Simulation summary

amorphous oxide of In and Ga in the atomic ratio 2:1, In atom (bonded to 5 O; 2.69 Å from the defect) at an O vacancy holding two H (charge +2; as one H on metal and a hydroxyl; the missing O was bonded to 4 In; nearest metals In at 2.1 Å, In at 2.2 Å, In at 2.5 Å, In at 2.6 Å and Ga at 3.6 Å) by HSE06 on r2SCAN geometries (remark: such values missed their lab check, which had only other elements; a learned potential made the glass) → ¹¹⁵In quadrupolar coupling constant C_Q -175 MHz
aluminum antimonide [No. 216], substitutional Te on the Sb site at the Al-core 30° Shockley partial, Burgers vector 1/6⟨112⟩, line along ⟨110⟩, glide plane (111), core structure: glide set, with its core atoms paired along the line, one defect per 17.5 Å of line by HSE06 on r2SCAN geometries (remark: the same calculation in r2SCAN missed its lab check in Si; includes the potential of a charged line, which depends on the cell) → binding energy to the dislocation (positive = attractive) at a Fermi level 0.28 eV above the VBM 0.35 eV, binding energy to the dislocation (positive = attractive) at a Fermi level 1.35 eV above the VBM 0.35 eV
titanium disilicide [No. 70], freestanding 1.24-nm-thick (111)-oriented thin film, a < b < c setting, 20 atomic layers, Si-terminated on both faces with the cut 0.28 Å above the next Si layer, ordered F adlayer of 4.4 atoms/nm² on the top face by r²SCAN (remark: not checked against measurements; for the clean film: partly reconstructed from the ideal cut) → adsorption energy per F atom relative to ½ F2 (negative = bound, no ZPE) -4.07 eV
FeCl2(10-14), reaction Fe(CH3)2* → Fe vacancy + Fe(CH3)2(g) at a top Fe atom (originally bonded to 5 Cl), 1.50 nm² cell by HSE06-D3(BJ)//r2SCAN+rVV10 (remark: not checked against measurements; another spin state is close in energy; includes a rearrangement of the surface; the vacancy's form may be peculiar to r2SCAN+rVV10) → energy change on desorption of the etch product 1.19 eV
initially clean Cu(110) surface with S at a coverage of 2.8 × 10¹⁴ cm⁻², recoil ejection of S from the surface, one trajectory with 5.594 eV imparted along the outward normal to the topmost atom, S, held to the surface by 5 S-Cu bonds, 0.72 nm² surface cell at 0 K by r2SCAN molecular dynamics → height of the S atom above its initial position at 9.22 fs 0.52 Å, height of the S atom above its initial position at 19.88 fs 1.05 Å, height of the S atom above its initial position at 33.39 fs 1.58 Å, height of the S atom above its initial position at 48.54 fs 2.02 Å, height of the S atom above its initial position at 72.48 fs 2.53 Å, height of the S atom above its initial position at 106.46 fs 3.04 Å
α-quartz GeO2 [P3121], S on O's site, charge +1, spin 1/2, about C1 symmetry, nucleus: O with 2 Ge at 1.74 to 1.75 Å, 2.94 Å from the atom with the most spin by DD-PBE0 on HSE06 geometries (remark: a lower, rearranged state exists) → ¹⁷O isotropic hyperfine coupling constant -2.01 MHz, ¹⁷O anisotropic HFCC A_aniso (A∥ = A_iso + 2A_aniso) -3.55 MHz, ¹⁷O NQCC -7.64 MHz, Voronoi atomic spin population ρ 0.018 electrons
adsorbed (CH3)3In on a bare TaC(100) surface, coverage 0.78 × 10¹⁴ cm⁻², molecular state by rev-vdW-DF2 → min. d(In–C), adsorbate In to surface C 2.37 Å
bare monoclinic HfO2(001), Si atom (bonded to N and 3 C; Si-N 1.72 Å, Si-C 1.85 to 1.93 Å) of intact adsorbed SiMe3(NHSiMe3), coverage 0.95 per nm² by r2SCAN on r2SCAN+rVV10 geometries (remark: the surface is metastable, as it has a lower form; at best metastable, as a reacted form is lower; a bond of the surface opens) → initial-state Bader charge of Si (no core hole) 2.87 e, q_Bader(Si) with the core hole (hole charge included) 2.15 e, increase in the adsorbate's Bader electron population with the core hole (an overestimate of the charge transfer) 0.13
h-boron nitride [No. 194], H in an interstitial position (H_i), net spin moment: 0 μB for charge +1, 1 μB for charge 0 by HISS + one-dimensional multiphonon theory with HSE06 coupling (remark: one charge is never the lowest (negative U); the carrier changes its orbital on the way; from an extrapolated curve; such values missed their lab check badly, and real capture can be far faster) → σn (direct multiphonon, 300 K, q = +1) 1.4e-14 cm²
prereaction complex for gas-phase formation of In(CH3O)2Cl and HCl from In(CH3O)Cl2 and CH3OH by protonolysis, singlet spin state by PBE0-D3(BJ)//ωB97X-D3(BJ) (remark: not checked against measurements) → enthalpy relative to the separated reactants at 298 K -79.3 kJ mol⁻¹
a 5-atom Re cluster on bare β-Si3N4(0001), lowest form found, unreacted with the surface by GGA-PBEsol (remark: the same calculation in r2SCAN+rVV10 missed its lab check; the program warned about an electronic state; the surface is metastable, as it has a lower form; the flat form isn't level) → reaction energy for cluster(N) → cluster(N−1) + isolated adatom, all adsorbed -0.21 eV
niobium carbide [No. 225], substitutional Sb impurity at the C site (Sb_C) by PBEsol on r2SCAN geometries (remark: not checked against measurements; the ideal crystal is unstable in this method) → heat of solution of antimony (references: bulk Sb, diamond-phase carbon) 6.89 eV
Ni(CH3C(CH2)CH3)Cl adsorbed on Al-terminated Ni2Al3(10-11) by rev-vdW-DF2 (remark: some starts fell apart, so it may be short-lived) → net QTAIM charge on the adsorbate -1.96 e, ΔΦ (after minus before adsorption) at one adsorbate per 1.21 nm² -0.22 eV, highest-frequency harmonic mode of the adsorbate 3029 cm⁻¹
4H-SiC [P63mc], Cl on C's site next to vanadium (V, which isn't a vacancy) on Si's site, on the quasi-cubic site of C and the quasi-cubic site of Si, net spin 3 μB at charge +1 and 2 μB at charge 0 by DD-r2SCAN (remark: the spin is unsure; such values missed their lab check) → photoluminescence linewidth at 0 K for recombination of a valence-band hole with the defect in charge state 0 0.48 eV
N dopant at the O site of amorphous In-Ga-O with cation ratio In:Ga = 1:5 by HISS (remark: a learned potential made the glass; not checked against measurements, and a related check on crystals missed; the sites that gave a value needn't be typical) → site-to-site standard deviation of the oxygen vacancy filling energy (from ½N2, charge +2 → -1, EF at the conduction band minimum) 1.33 eV
H interstitial in the interfacial region of HfO2 on In-terminated (001) InAs, 1.3 Å into the InAs from interface 1, the upper cation-terminated (001) face of InAs against HfO2, bonded to 1 O at charge +1, bonded to 1 O at charge -1, Fermi level at the VBM of InAs, against H2 molecules by HISS (remark: one site in one model; not checked against measurements) → E_f (q = 0) 1.26 eV
(110) ZnF2 with one additional ZnF2 unit, reaction Zn(Me2amd)* + F* + H(Me2amd)(g) → Zn(Me2amd)2* + HF(g) (Me2amd = N,N'-dimethylacetamidinate) at the added Zn atom (originally bonded to 5 F), A = 1.65 nm² per surface cell by ωB97M-V//r2SCAN+rVV10 (remark: not checked against measurements) → reaction energy of the ligand's uptake -0.33 eV
magnesium interstitial in amorphous Ru72B28, starting positions at the largest voids, after relaxation, mean over sites by PBEsol on r2SCAN geometries (remark: the same calculation in r2SCAN missed its lab check; a learned potential made the glass; other atoms move most in some hops; single hops understate the barrier to diffusion) → energy barrier of the most facile single hop 2.17 eV
gaseous V(NtBu)H3, name: (tert-butylimido)trihydridovanadium by ωB97M-V without VV10//ωB97X-D3(BJ) → molecular dipole moment 1.38 D
monoclinic zirconia, substitutional vanadium impurity at the Zr site, net spin moment: 1 μB for charge +2, 0 μB for charge +1 by HISS (remark: the same atoms are lower as another defect) → total mass-weighted distortion ΔQ (+2/+1) 2.64 amu^½ Å, largest atom displacement on changing charge state, +2/+1 0.15 Å
dititanium nitride [No. 136], Ir in an interstitial position (Ir_i) by r²SCAN → Ir magnetic moment 0 μ_B, relaxation volume ΔV_rel 16.1 Å³, d_min(Ir-Ti) 2.17 Å, d_min(Ir-N) 2.81 Å
amorphous oxide of Ga and Zn in the atomic ratio 2:1, O atom (bonded to 2 Ga and 1 Zn; 3.13 Å from the defect) at an O vacancy (charge +2; the missing O was bonded to 2 Ga and 2 Zn; nearest metals Ga at 2.1 Å, Zn at 2.2 Å, Ga at 2.4 Å, Ga at 3.5 Å and Zn at 3.5 Å) by r²SCAN (remark: such values missed their lab check; a learned potential made the glass; includes a lasting rearrangement of the glass) → ¹⁷O quadrupole coupling C_Q (eQV_zz/h) 5.82 MHz, EFG asymmetry parameter η 0.23
antipolar orthorhombic (Pbca) HfO2 with N on 3.12% of the anion sites and H on 3.12% of the anion sites, relaxed lattice, Hf32O60N2H2 simulation cell by r²SCAN (remark: not checked against measurements) → shortest lattice parameter of the pseudocubic cell 5.008 Å, intermediate pseudocubic lattice parameter 5.077 Å, maximum pseudocubic lattice parameter 5.226 Å
Ti2AlC [No. 194], MAX phase, (0001)[2-1-10] shear, other stresses relaxed by r²SCAN → elastic strain energy per atom at a shear strain of 15.8% 102.0 meV/atom, elastic strain energy per atom at a shear strain of 17.5% 118.7 meV/atom
added carbon atom in amorphous W2C, mean across models, saddle point controlling the easiest unbounded migration path by r²SCAN (remark: a learned potential made the glass) → C–host nearest-neighbor distance 1.91 Å, coordination of C 5
monoclinic gallium oxide, substitutional Be impurity at the Ga site (Be_Ga), charge +1, spin 1, on the Ga site with 4 O at a mean 1.84 Å, about C1 symmetry, nucleus: Ga with 4 O at 1.81 to 1.93 Å, 3.37 Å from the atom with the most spin by DD-PBE0 on HSE06 geometries (remark: a lower, rearranged state exists; the isotropic part lacks core polarization) → isotropic hyperfine parameter a(⁶⁹Ga) -33.0 MHz, b(⁶⁹Ga) (axial hf term, A∥ = a + 2b) -0.57 MHz
OH-terminated α-cristobalite SiO2(101) with 4.9 single Si-OH groups per nm², band of the Si-O stretch of OH bonded to Si (mixed with the motion of the slab's own bonds; the lower in wavenumber of 2 such; one mode per cell) at the reacting site before the step O-HfCl3* + H2O → O-HfCl2(OH)* + HCl (earlier: HfCl4 binds at O-H and loses Cl as HCl), A_cell = 1.6 nm² by GGA-PBEsol (remark: not checked against measurements; rough, from few k-points) → in-plane IR intensity per cell (x + y) 31 km/mol
hafnon (hafnium silicate), P–vacancy complex (P_Si–v_Hf), q = -3 by r²SCAN (remark: such values missed their lab check, which had only other elements) → initial-state contribution to the Hf 4f XPS binding-energy shift from the pristine crystal, averaged over 2 atoms 4.3 Å from the defect centre -1.31 eV, initial-state Hf 4f core-level binding energy shift relative to the pristine crystal for an atom 4.5 Å from the defect center -0.48 eV
bixbyite In2O3 [Ia-3], As on O's site, charge +3, As relaxed off the site, like an interstitial beside a vacancy by HSE06 (partly with r2SCAN force constants) + T-matrix (remark: not checked against measurements; the defect's scattering is probably a little low; a charged defect's resonance can depend on the cell's size) → ν_res, lowest resonant scattering frequency of phonons, sharp or broad, from phase shifts 1.7 THz
P21/c Hf0.75Zr0.25O2 with 12.5% of the cations replaced by La, charge-balanced by O vacancies at 3.12% site concentration, zero pressure, one Hf21Zr7La4O62 SQS by r²SCAN (remark: not checked against measurements) → energy referenced to the polar Pca21 structure -18.4 meV per formula unit
amorphous oxide of In and Ga in the atomic ratio 1:2, O atom (bonded to 1 In and 2 Ga; 2.51 Å from the defect) at interstitial H (charge -1; as H on metal; nearest metals Ga at 1.6 Å, Ga at 2.0 Å, Ga at 2.9 Å, Ga at 3.0 Å and In at 3.1 Å) by r²SCAN (remark: such values missed their lab check; a learned potential made the glass; usually not the lowest form at this charge) → ¹⁷O quadrupole coupling C_Q (eQV_zz/h) 5.30 MHz, EFG asymmetry parameter η 0.29
cubic scandium oxide, P_i migration, path: the lowest for long-range travel, charge -1 by GGA-PBEsol (remark: a rival form or path lies close; not checked against measurements) → migration volume ΔVm = ∂Em/∂P 2.4 Å³, strain derivative of the migration barrier for biaxial strain in the (001) plane (tensile positive), minimum over orientations -80 meV/%, strain derivative of the migration barrier for biaxial strain in the (001) plane (tensile positive), maximum over orientations 70 meV/%, lower limit over orientations of the slope of hopping barrier versus tensile strain, uniaxial loading along [110] -131 meV/%, highest change in migration barrier per unit tensile strain over all orientations, uniaxial stress along [110] 70 meV/%